DFT results

| crystal | space group | case | theory | result | expt. |
|---|---|---|---|---|---|
| LiIrS2 | P-3m1 | temperature: 300 | Boltzmann equation in r2SCAN | average κ_L at 300 K (BTE, r2SCAN) 13.20 W/(m·K) | - |
| PtO2 | C2/m | temperature: 300, grain: 20 | Boltzmann equation in r2SCAN | average κ_L at 300 K (BTE, r2SCAN) 107.70 W/(m·K); mean phonon Γ/ω at 300 K (r2SCAN BTE) 0.2 %; relative coherence contribution to the lattice thermal conductivity at 300 K (BTE, r2SCAN) 0.0 %; lattice thermal conductivity κ_L at 300 K with 20 nm grains (r2SCAN) 12.0 W/(m·K) | - |
| TiGe2O6 | Cmmm | temperature: 300, grain: 20 | Boltzmann equation in r2SCAN | average κ_L at 300 K (BTE, r2SCAN) 20.52 W/(m·K); mean phonon Γ/ω at 300 K (r2SCAN BTE) 1.8 %; relative coherence contribution to the lattice thermal conductivity at 300 K (BTE, r2SCAN) 5 %; lattice thermal conductivity κ_L at 300 K with 20 nm grains (r2SCAN) 8.3 W/(m·K) | - |
| zircon-type tantalum borate | - | temperature: 300, grain: 20 | Boltzmann equation in r2SCAN | average κ_L at 300 K (BTE, r2SCAN) 46.10 W/(m·K); lattice thermal conductivity κ_L at 300 K with 20 nm grains (r2SCAN) 9.1 W/(m·K) | - |
| CoSc7Cl12 | R-3 | - | Boltzmann equation in r2SCAN | average κ_L at 300 K (BTE, r2SCAN) 1.67 W/(m·K) | - |
| SrCu2O4 | Fmmm | temperature: 300 | Boltzmann equation in r2SCAN | average κ_L at 300 K (BTE, r2SCAN) 13.14 W/(m·K); lowest directional κ_L at 300 K (r2SCAN) 4.67 W/(m·K); lattice thermal conductivity anisotropy κ_max/κ_min at 300 K (r2SCAN) 6.2; r2SCAN average phonon linewidth-to-frequency ratio at 300 K 1.7 %; relative coherence contribution to the lattice thermal conductivity at 300 K (BTE, r2SCAN) 3 % | - |
| Ca3UO6 (tricalcium uranate) | R-3 | - | Boltzmann equation in r2SCAN | average κ_L at 300 K (BTE, r2SCAN) 6.21 W/(m·K); κ_L,max/κ_L,min at 300 K (r2SCAN, BTE) 1.05; lowest directional κ_L at 300 K (r2SCAN, phonon BTE) 6.01 W/(m·K) | - |
| SrCo2PtO6 | C2/m | temperature: 300 | Boltzmann equation in r2SCAN | average κ_L at 300 K (BTE, r2SCAN) 18.09 W/(m·K) | - |
| TmPtOS2Cl | P-3m1 | temperature: 300 | Boltzmann equation in r2SCAN+rVV10 | average κ_L at 300 K (BTE, r2SCAN) 42.09 W/(m·K); lowest directional κ_L at 300 K (r2SCAN, phonon BTE) 0.53 W/(m·K); lattice thermal conductivity anisotropy κ_max/κ_min at 300 K (dispersion-corrected r2SCAN) 118.1; r2SCAN+vdW average phonon linewidth-to-frequency ratio at 300 K 0.5 %; relative coherence contribution to the lattice thermal conductivity at 300 K (BTE, r2SCAN) 0.0 % | - |
| PtGa4Ge3Te6 | P-3m1 | temperature: 300 | Boltzmann equation in r2SCAN+rVV10 | average κ_L at 300 K (BTE, r2SCAN) 11.10 W/(m·K); r2SCAN+vdW average phonon linewidth-to-frequency ratio at 300 K 0.5 %; relative coherence contribution to the lattice thermal conductivity at 300 K (BTE, r2SCAN) 1 % | - |
| alpha-sodium monouranate | - | temperature: 300 | Boltzmann equation in r2SCAN | average κ_L at 300 K (BTE, r2SCAN) 4.09 W/(m·K) | - |
| BaCuSi2P3 | P21/m | - | Boltzmann equation in r2SCAN | average κ_L at 300 K (BTE, r2SCAN) 1.72 W/(m·K) | - |
| LiBaLuSe3 | Cmcm | - | Boltzmann equation in r2SCAN+rVV10 | average κ_L at 300 K (BTE, r2SCAN) 2.38 W/(m·K); relative coherence contribution to the lattice thermal conductivity at 300 K (BTE, r2SCAN) 4 % | - |
| Be3Al3C3N | R3m | temperature: 300 | Boltzmann equation in r2SCAN | average κ_L at 300 K (BTE, r2SCAN) 25.05 W/(m·K) | - |
| HoThSbO2 | I4mm | temperature: 300 | Boltzmann equation in r2SCAN | average κ_L at 300 K (BTE, r2SCAN) 6.16 W/(m·K); lowest directional κ_L at 300 K (r2SCAN) 3.52 W/(m·K); lattice thermal conductivity anisotropy κ_max/κ_min at 300 K (r2SCAN) 2.1; r2SCAN average phonon linewidth-to-frequency ratio at 300 K 1.5 %; relative coherence contribution to the lattice thermal conductivity at 300 K (BTE, r2SCAN) 2 % | - |
| BaB2S4 | I422 | temperature: 300 | Boltzmann equation in r2SCAN+rVV10 | average κ_L at 300 K (BTE, r2SCAN) 8.99 W/(m·K) | - |
| Ga4Ge3O12 | C2/m | temperature: 300 | Boltzmann equation in r2SCAN | average κ_L at 300 K (BTE, r2SCAN) 16.08 W/(m·K) | - |
| Pr2O2Se (praseodymium oxyselenide) | P-3m1 | temperature: 300 | Boltzmann equation in r2SCAN | average κ_L at 300 K (BTE, r2SCAN) 13.25 W/(m·K); lowest directional κ_L at 300 K (r2SCAN) 10.14 W/(m·K); lattice thermal conductivity anisotropy κ_max/κ_min at 300 K (r2SCAN) 1.5; r2SCAN average phonon linewidth-to-frequency ratio at 300 K 1.3 %; relative coherence contribution to the lattice thermal conductivity at 300 K (BTE, r2SCAN) 1 % | - |
| NdCdOBr3 | P-3m1 | temperature: 300 | Boltzmann equation in r2SCAN+rVV10 | average κ_L at 300 K (BTE, r2SCAN) 3.55 W/(m·K); mean phonon Γ/ω at 300 K (r2SCAN BTE) 2.9 %; relative coherence contribution to the lattice thermal conductivity at 300 K (BTE, r2SCAN) 4 % | - |
| Rb4Cd5O7 | C2/c | temperature: 300 | Boltzmann equation in r2SCAN | average κ_L at 300 K (BTE, r2SCAN) 0.93 W/(m·K); lowest directional κ_L at 300 K (r2SCAN, phonon BTE) 0.88 W/(m·K); κ_L,max/κ_L,min at 300 K (r2SCAN, BTE) 1.15; r2SCAN average phonon linewidth-to-frequency ratio at 300 K 5.4 %; r2SCAN coherence fraction κ_C/(κ_P + κ_C) at 300 K 40 % | - |
| MgNb2O4 | Imm2 | temperature: 300 | Boltzmann equation in r2SCAN | average κ_L at 300 K (BTE, r2SCAN) 25.97 W/(m·K) | - |
| KBeB3N4 | Pmm2 | temperature: 300 | Boltzmann equation in r2SCAN | average κ_L at 300 K (BTE, r2SCAN) 20.99 W/(m·K); lowest directional κ_L at 300 K (r2SCAN) 2.38 W/(m·K); lattice thermal conductivity anisotropy κ_max/κ_min at 300 K (r2SCAN) 12.9; r2SCAN average phonon linewidth-to-frequency ratio at 300 K 3.9 %; relative coherence contribution to the lattice thermal conductivity at 300 K (BTE, r2SCAN) 1 % | - |
| delafossite CuAlO2 | R-3m | temperature: 300 | Boltzmann equation in r2SCAN | average κ_L at 300 K (BTE, r2SCAN) 61.52 W/(m·K) | thermal conductivity 3.5 W/(m K) (delafossite, 298 K, bulk material) |
| PdZrSe2S2 | R-3m | temperature: 300 | Boltzmann equation in r2SCAN+rVV10 | average κ_L at 300 K (BTE, r2SCAN) 16.64 W/(m·K); lowest directional κ_L at 300 K (r2SCAN, phonon BTE) 1.14 W/(m·K); relative coherence contribution to the lattice thermal conductivity at 300 K (BTE, r2SCAN) 1 % | - |